We ran PW91 on Mg$_2$CdZn$_3$O$_6$ (R3) (remark: doubtful: it includes the strain energy of another functional's geometry) and found that its ΔH$_{mix}$ relative to MgZnO$_2$ (P3m1) and CdZnO$_2$ (P3m1) is -5.659 meV atom⁻¹.